Computed values

* bare monoclinic ZrO2(-111), surface O atom (bonded to 2 Zr, and to Ta of the adsorbate; 0.1 Å above the adsorbate-free surface's top heavy atom) beside intact adsorbed TaCl5, coverage 0.75 per nm²: r2SCAN on r2SCAN+rVV10 geometries Bader effective charge of oxygen in the ground state -1.20 e, QTAIM charge of O in the presence of the core hole, including the hole's charge -0.77 e
* CoSi<sub>2</sub> [Fm-3m, no. 225], substitutional Y impurity at the Si site, element-rich limits at μ<sub>i</sub> = μ<sub>i</sub>(pure element) or where a vacancy formation energy reaches zero, other compounds neglected: PBEsol on r2SCAN geometries (remark: not checked against measurements) dissolution energy of Y from bulk Y (Co-rich) 1.27 eV, dissolution energy of Y from bulk Y (Si-rich) 2.13 eV
* layered hexagonal AlN alloyed with Sr and Hf (4.17% and 4.17% of the cation sublattice, respectively), flat layers imposed, fully relaxed, single Al<sub>44</sub>Sr<sub>2</sub>Hf<sub>2</sub>N<sub>48</sub> SQS: r2SCAN+rVV10 (remark: not checked against measurements) relative energy (wurtzite phase = 0) 236.8 meV per formula unit
* a-HfO<sub>2</sub> (6.7 F/nm²), C atom (bonded to H and 2 C) of intact adsorbed hexafluoroacetylacetone (enol), adsorbate coverage of 0.84 per nm²: PBEsol ΔSCF on r2SCAN+rVV10 geometries (remark: not checked against measurements; one small patch, and a learned potential made the glass; the surface is metastable, as it has a lower form; a bond of the surface opens) C 1s XPS chemical shift with respect to gaseous hfacH (C bonded to H and 2 C) -1.34 eV
* a shorted capacitor of polar (Pca21) HfO2 (001) between W(110) electrodes, 8 cation planes thick, bcc W strained to fit the film, abrupt single-domain model, polarization counted from cubic fluorite, with 1/2 N added for each outermost cation at its top interface, polarized away from the top interface: r2SCAN+rVV10 (remark: not checked against measurements) change in electron barrier height at the top interface relative to the stoichiometric interface 0.09 eV
* the reaction WF6* + Zn* → WF5* + ZnF* on W(110): harmonic transition-state theory on RPBE//rev-vdW-DF2 (remark: an adsorbed state has a lower form, perhaps behind a barrier; only an estimate, as no saddle converged; further bonds break past the saddle) log10 of the site-normalized forward rate constant in s⁻¹ at unit coverages, 200 °C 9.0, log10 of the site-normalized forward rate constant in s⁻¹ at unit coverages, 300 °C 9.4, log10 of the site-normalized forward rate constant in s⁻¹ at unit coverages, 400 °C 9.7
* α-Al<sub>2</sub>O<sub>3</sub>, substitutional Tc impurity at the Al site, charge +3, spin 1/2, about C1 symmetry, nucleus: O with 3 Al at 1.91 to 2.12 Å and 1 Tc at 1.95 Å, 1.95 Å from the atom with the most spin: PBEsol on HSE06 geometries isotropic ¹⁷O HFCC 1.31 MHz, uniaxial hyperfine constant b of the oxygen-17 nucleus (A∥ = a + 2b) -5.00 MHz, ¹⁷O quadrupolar coupling constant C<sub>Q</sub> -2.45 MHz, Voronoi spin population of the atom 0.028 electrons
* gaseous SbMe2Ph, name: dimethyl(phenyl)antimony: binary-encounter-Bethe (BEB) theory on Hartree-Fock orbitals with an ωB97M-V threshold (remark: not checked against measurements) total electron-impact ionization cross section Q<sub>ion</sub>(70 eV) 23.2 Å², total electron-impact ionization cross section Q<sub>ion</sub>(100 eV) 22.2 Å², total electron-impact ionization cross section Q<sub>ion</sub>(200 eV) 17.2 Å², total electron-impact ionization cross section Q<sub>ion</sub>(500 eV) 9.87 Å², total electron-impact ionization cross section Q<sub>ion</sub>(1000 eV) 5.94 Å²